Calculations on V_O near the a-HfO2/a-InGaZn4O7 interface (0.2 Å into the amorphous HfO2 from interface 1) with HISS (remark: one site in one model; shallow levels aren't counted; the defect moves or rebonds away from this site; a lower structure may be missing) yield a charge state stable throughout the band gap of amorphous InGaZn4O7 of 2 e.
With DFT-HSE06, we obtain for Mg_Zn with added H near the a-Al2O3/a-InGaZn4O7 interface (2.4 Å into the amorphous InGaZn4O7 from interface 1) (remark: one site in one model; shallow levels aren't counted) a charge state stable throughout the band gap of amorphous InGaZn4O7 of 1 e.